Simulation summary

* MgHg$_{2}$Pb$_{2}$S$_{5}$ (#44): HSE06 calculated smallest direct gap 1.535 eV
* Cs2La2SSe3 (P3m1), +1.5% biaxial strain in the (0001) plane, other dimensions held: WC calculated smallest direct gap 2.482 eV
* Pb$_{2}$ZnSnTe$_{4}$ (#166): MACE-MPA-0 (machine-learned potential) lowest optical phonon at the zone centre (negative if imaginary) -27.52 cm⁻¹
* Lu6N3S2O (C2/m): HSE06 lowest optical phonon at the zone centre (negative if imaginary) 86.87 cm⁻¹
* BaAg2Br8 (I422): r²SCAN (remark: doubtful: it relaxed to a cell whose proportions differ from the given one's by over 8%) calculated smallest direct gap 0.358 eV
* MgS (#160): LDA calculated smallest direct gap 3.354 eV
* ScHf$_{2}$N (#65), cell parameters taken from ScTi$_{2}$N: PBEsol electron-phonon coupling constant λ 0.393, electrons' mean free path at 300 K 6.291 nm
* SnSi$_{5}$C$_{6}$ (#156): GFN1-xTB (tight binding) volume 11.6 Å³/atom
* NbCoNiAl (F-43m), +1% uniaxial strain along [111]: HSE06 (remark: doubtful) energy relative to the unstrained cell 1.263 meV/atom, uniaxial stress, positive in tension 2.953 GPa
* Ag$_{4}$SrAs$_{2}$ (#166): r2SCAN+SOC energy of formation -0.39 eV/atom
* MnRh2Al3 (P4/mmm), -1.5% biaxial strain in the (001) plane: HISS net moment 0.52 μB/atom
* ordered Ga$_{0.5}$In$_{0.5}$F$_{2}$ (#15): HSE03+SOC volume 14.9 Å³/atom
* LaGa2AlSb4 (C2/m), on the lattice of InGa2AlSb4: r²SCAN (remark: without LO-TO splitting) top optical phonon 237 cm-1
* BaEuRu$_{2}$Ir$_{2}$Ge$_{4}$ (#21): HSE06 net moment 0.70 μB/atom
* SrMg$_{3}$S$_{4}$ (#123): PET-OMAD-S (machine-learned potential) volume 20.1 Å³/atom
* ordered W$_{0.5}$Mo$_{0.5}$Se$_{2}$ (#8), P = 2 GPa: HSE06+D3 (remark: without LO-TO splitting) top optical phonon 361 cm-1